According to HSE06 hybrid DFT, hexagonal AuMg₅ (space group P-62m) has a calculated band-gap energy of 0.00 eV.

According to DFT (PBEsol), Mg3ZnSe4 (space group P4/mmm) (remark: doubtful: the gap is so narrow that the bands may be inverted) has an electron effective mass of 0.24 m_e.

According to DFT (PBEsol), orthorhombic O₅RbSr₂Ta (space group Immm) has a calculated band-gap energy of 3.42 eV.

According to DSH, InGa2P3 (space group Cmc21) (-1.2% biaxial strain in the (100) plane) has a calculated min. direct gap of 2.175 eV.

According to PET-MAD-S 1.6 (machine-learned potential), trigonal ordered Mg₀.₅Zn₀.₅S (space group P3m1) (uniaxially strained by +3% along [1-100]) has a volume of 21.4 Å³ per atom.

At the DFT (PBEsol) level, Pb2Si (space group I-4m2) shows an E_form of 0.44 eV atom⁻¹.

At the r2SCAN meta-GGA level, monoclinic Au₂SSe₃SnZn (space group Cm) shows a volume of 25.1 Å³ per atom.

At the mBEEF level, CdMg3O4 (space group R-3m) shows a volume of 10.2 Å³ per atom.

According to MACE-MPA-0 (machine-learned potential), trigonal Mg₂Se₅Sn₄Te (space group P3m1) has a volume of 26.6 Å³ per atom.

According to HSE06 hybrid DFT, cubic F₆ScY (space group Fm-3m) has a calculated min. direct gap of 9.380 eV.

According to HSE06 hybrid DFT, rhombohedral ordered Ba₀.₅Ca₀.₅Se (space group R-3m) (fixed BaCaTe₂ cell) has a calculated min. direct gap of 3.055 eV.

At the r2SCAN meta-GGA level, trigonal N₅Ta₃VZr (space group P3m1) shows a phonon-limited basal-plane resistivity at room temperature of 21.89 uOhm cm, a phonon contribution to the c-axis resistivity at room temperature of 125.8 uOhm cm, an electron-phonon coupling strength λ of 0.294 and an electron MFP at room temperature of 13.61 nm.

According to r2SCAN meta-GGA, rhombohedral yttrium sesquisulfide (space group R-3) has a static dielectric constant κ of 13.6.

According to optB88-vdW, orthorhombic As₅GaSc₄ (space group Imm2) (remark: doubtful) has an electron effective mass of 1.78 m_e.

According to DFT (PBEsol), trigonal Bi₅Ga₄In₂P (space group P3m1) has a min. optical phonon freq. at Γ (imag. as negative) of 18.04 cm^-1.

At the DFT-LDA level, MgSn8 (space group I4/mmm) shows a density of electronic states g(E) within roughly 0.2 eV on either side of the Fermi level of 0.493 states/eV per atom.